formula  space group  case  measured  functional  remark  result
GaTi$_{2}$C MAX phase  P6$_{3}$/mmc, #194  -  -  LDA  -  density of states N(E) averaged over approximately E$_{F}$ ± 0.4 eV 0.383 states/eV per atom
aurostibite (gold diantimonide)  -  (001) facet, thickness t = 10.2 Å  -  PBE  -  work function φ 4.28 eV
CdBeSeS  Pmm2, #25  -  -  PBE0@PBE  -  calculated maximum bandgap in the neighbourhood of the Fermi energy 3.207 eV; calculated HOMO-LUMO gap 3.207 eV
ordered AlAs$_{0.5}$Sb$_{0.5}$  Cm, #8  neutral Sb monovacancy (VSb) (site 1 of 2), relative to the pure elements, supercell of 32 atoms  -  SevenNet-l3i5+D3(BJ) (machine-learned potential)  -  formation energy 2.69 eV
AgCa  R$\bar{3}$m, #166  -  -  PBE  -  a-axis lattice constant 5.265 Å; lattice constant c 6.439 Å; density 4.768 g/cm^3; mean nearest-neighbor separation 3.220 Å; average bond length from Ca to its 8 closest atoms 3.223 Å
Si3GeSn2  Imm2  (100) surface, 6.1 Å film, hydrogen-capped  -  LDA  doubtful: it includes the strain energy of another functional's geometry  excess energy per unit surface area vs. the bulk and free H$_{2}$ molecules 0.042 J/m²
gallium selenide  -  2D slab  -  HSEsol  -  IP 6.29 eV
PbMg(100) slab  Pmma, #51  thickness t = 10.7 Å  -  PBE+D3(BJ)  -  work function φ 3.81 eV
TiSi2O6  C222  -  -  PBEsol  -  a-axis lattice constant 5.155 Å; cell parameter along the b axis 9.433 Å; lattice constant c 5.827 Å; density 2.344 g/cm^3; mean nearest-neighbor separation 1.643 Å; average bond length from Si to its 4 closest atoms 1.623 Å
MgCdZn3Se5  R3m  (11-20) surface, 8.2 Å film  -  PBE+D3  -  IP 5.85 eV
Ni$_{6}$CoMn  P4/mmm, #123  neutral antisite Ni on the Co sublattice (NiCo), relative to the pure elements, supercell of 32 atoms  -  MACE-MPA-0 (machine-learned potential)  -  formation energy -0.04 eV
ordered MgGe$_{0.5}$Si$_{0.5}$N$_{2}$  Pc, #7  neutral Si monovacancy (VSi), calculated in a cell of 32 atoms  -  PBE  doubtful  total spin magnetic moment of the cell 4 Bohr magnetons
ZnCdSrAs$_{2}$  P3m1, #156  -  -  PBEsol  -  lowest Γ-point phonon frequency excluding acoustic modes (imaginary reported as negative) 57.37 cm⁻¹
PdK$_{2}$O$_{2}$(010) slab  Immm, #71  thickness t = 5.3 Å  -  LDA  doubtful: the gap is so narrow that the bands may be crossed or inverted  calculated smallest direct gap 0.213 eV
chalcopyrite SnMgAs$_{2}$(110) slab  I$\bar{4}$2d, #122  thickness t = 4.3 Å  -  PET-OMat-S (machine-learned potential)  -  surface formation energy 0.46 J/m²
InGaAsBi  Pmm2, #25  neutral antisite In on the Bi sublattice (InBi), 32-atom supercell at +2.4% (100) epitaxial strain, {100} in tetragonal indexing  -  PBE  -  average outward breathing displacement of the defect's nearest neighbours -0.086 Å; largest displacement magnitude among host-lattice atoms 0.384 Å
VHfTe$_{4}$  P2/m, #10  2D slab, number of layers: 1  -  PET-OMat-S (machine-learned potential)  doubtful: it includes the strain energy of another functional's geometry  formation energy per atom -0.55 eV/atom
Al$_{5}$Mo  P$\bar{1}$, #2  -  -  PBEsol  -  density of states N(E) averaged over approximately E$_{F}$ ± 0.4 eV 0.245 states/eV per atom
ordered Zr$_{0.5}$Ti$_{0.5}$Si(010) slab  Pmc2$_{1}$, #26  thickness t = 5.2 Å  -  PBEsol  doubtful: it includes the strain energy of another functional's geometry  surface formation energy 2.59 J/m²
Si$_{3}$As$_{4}$  P$\bar{4}$3m, #215  -  -  r2SCAN  -  isotropic shear modulus μ (Hill approximation) 46.11 GPa; isotropic Young's modulus in the Voigt–Reuss–Hill (VRH) scheme 112.2 GPa; elastic stiffness constant C$_{11}$ 111.2 GPa; elastic stiffness constant C$_{12}$ 43.46 GPa; elastic stiffness constant C$_{44}$ 56.68 GPa; Poisson's ratio ν$_{H}$ in the Hill approximation 0.217
CoPdGe2  Pmn21  -  -  r2SCAN  -  calculated electronic band gap 0.00 eV
fluorite-type CoSi2  Fm-3m  (111) surface, 9.3 Å film  -  LDA  doubtful: it includes the strain energy of another functional's geometry  surface formation energy 1.86 J/m²
Mg$_{4}$P$_{2}$Se  P4/mmm, #123  neutral P monovacancy (VP), calculated in a cell of 28 atoms  -  PBE+D3(BJ)  -  density of states N(E) averaged over approximately E$_{F}$ ± 0.4 eV 0.226 states/eV per atom
zirconia(010) slab  Pnma, #62  thickness t = 8.0 Å  -  PBEsol  -  mean nearest-neighbor separation 1.949 Å; separation of the film's two opposite outermost atomic planes 6.418 Å; minimum interatomic distance 1.932 Å
SnZrS$_{2}$Se$_{2}$  P2/m, #10  2D slab, 2 layers thick  -  LDA  -  energy of cleavage 0.22 J/m²
ordered Si$_{0.25}$Ge$_{0.75}$C  P$\bar{4}$3m, #215  -  -  PBE  -  average volume per atom 11.8 Å3/atom
ordered Ba$_{0.5}$Sr$_{0.5}$TiO$_{3}$  Fm$\bar{3}$m, #225  -  Ba0.5Sr0.5TiO3 (alloy, Pm-3m): optical gap = 3.2 eV (film, spin-coated at 8000 rpm on Si, annealed at 850 C, Tauc plot from reflectance)  HSE06  -  calculated electronic band gap 3.11 eV
BiSbSeTe$_{2}$  Pm, #6  -  -  MACE-MPA-0+D3(BJ) (machine-learned potential)  -  isotropic shear modulus μ (Hill approximation) 16.54 GPa; isotropic Young's modulus in the Voigt–Reuss–Hill (VRH) scheme 42.70 GPa
InGaSeTe  P3m1  Sb substituting for Te (next to 3 Ga), 1 in 8  -  LDA  doubtful: it includes the strain energy of another functional's geometry  energy of substitution 1.00 eV
NbVS$_{4}$  P$\bar{6}$m2, #187  W-on-Nb substitution (W$_\text{Nb}$), 1 in every 4 substituted  -  LDA  doubtful: it includes the strain energy of another functional's geometry  energy of substitution 0.50 eV
monoclinic Pd<sub>2</sub>IrNiSi<sub>8</sub>  P2/m, No. 10  -  -  PET-OMat-S (machine-learned potential)  doubtful: it relaxed to a cell whose proportions differ from the given one's by over 8%  Debye temperature derived from elastic moduli 291.1 K
ordered Hf$_{0.5}$Ti$_{0.5}$SeTe  P3m1, #156  Ga-on-Ti substitution (GaTi), 1 in every 4 substituted  -  r2SCAN+D3(BJ)  -  density of states N(E) averaged over approximately E$_{F}$ ± 0.4 eV 0.220 states/eV per atom